DFT results

Within DFT-r2SCAN, trigonal HfZr2SiC4 [P3m1] is found to have a calculated band gap Eg of 0.98 eV. K4Ta3NbO12 [Im-3m] (+1% biaxial strain in the (111) plane) was studied in DFT-HSE06, where its calculated band gap Eg equals 3.23 eV. monoclinic ordered Sn0.5Ge0.5Se0.125S0.125Te0.75 [Pm] (+1% biaxial strain in the (001) plane) was studied in PBE0, where its calculated band gap Eg equals 1.32 eV. Within DFT-HSE06, PdNb2Te6 [C2/m] (-1.5% uniaxial strain along [010]) is found to have a calculated band gap Eg of 0.00 eV. Within HSE12s, trigonal PbMnWO6 [P312] (spins parallel) is found to have a calculated band gap Eg of 1.81 eV. monoclinic C2H6Cd [P2_1/c] (at 2 GPa) was studied in SCAN0, where its calculated band gap Eg equals 5.79 eV. Within optPBE-vdW, tetragonal Ba2TiPbO6 [P4/mmm] (on the lattice of Ba2TiRuO6) is found to have a calculated band gap Eg of 0.52 eV. YB6 [Pm-3m] (+3% uniaxial strain along [111]) was studied in AM05, where its calculated band gap Eg equals 0.00 eV. Within r2SCAN-L, Sr3Al3Ge2TaO14 [P321] (on the lattice of Sr3Ga3Ge2TaO14) is found to have a calculated band gap Eg of 4.24 eV. trigonal NaIrS2 [P-3m1] was studied in TM, where its calculated band gap Eg equals 1.20 eV. Within DFT-HSE06, orthorhombic SrPbPI [Pmm2] (on the lattice of SrPbPBr) is found to have a calculated band gap Eg of 0.62 eV. monoclinic Cs2CaCd2S4 [C2/m] was studied in DFT-HSE06, where its calculated band gap Eg equals 2.99 eV. cubic TiTaRe4 [F-43m] (on the lattice of TiTaCr4) was studied in DFT (LDA), where its calculated band gap Eg equals 0.00 eV. Within HSE06+D3, O1-NiO2 [P-3m1] (+1.6% uniaxial strain along [1-100]) (remark: doubtful: the k-points may have missed a band edge, or a crossing of bands) is found to have a calculated band gap Eg of 2.54 eV. AlSe2 [P-1] was studied in rev-vdW-DF2, where its calculated band gap Eg equals 0.82 eV. A sheet of ordered GeSe0.5Te0.5 was studied in HSE12s, where its calculated band gap Eg equals 0.87 eV.